{"formula": "RaAgTeF", "sg": "P4/nmm, #129", "xc": "DD-r2SCANH with spin-orbit coupling", "computed Eg [eV]": 2.52}
{"formula": "BaIn2Br4", "sg": "I-42d", "xc": "r2SCAN+rVV10", "computed Eg [eV]": 3.11}